Simulation summary

Compound, Case, Theory, Remark, Result
"Ru(0001), with a quarter layer of O in hcp hollows (2×2)", "surface Ru atom (bonded to H and 9 Ru; 1.2 Å below the adsorbate-free surface's top heavy atom; one of 2 alike) beside intact adsorbed trisilylamine, coverage 0.99 per nm²", RPBE ΔSCF on r²SCAN+rVV10 geometries, "its lab check passed, but had no case like this; at best metastable, as a reacted form is lower", "Ru 3d5/2 BE (vs. EF, one-point calibration to experiment) 279.63 eV; Ru 3d5/2 relative binding energy (substrate line set to zero) -0.37 eV"
clean RuAl(110), "surface Ru atom (bonded to 6 Al and 4 Ru, and to Ga of the adsorbate; level with the adsorbate-free surface's top heavy atom; one of 2 alike) beside reacted GaEt3 (split into C2H5Ga (on Al and Ru) and 2 × C2H5 (on Ru)), areal coverage of 1.00 per square nanometer", r²SCAN ΔSCF on r²SCAN+rVV10 geometries, "its lab check passed, but had no case like this; its calibration, in a metal, may not carry over; other products may be lower", "Ru 3d5/2 BE (vs. EF, one-point calibration to experiment) 278.68 eV"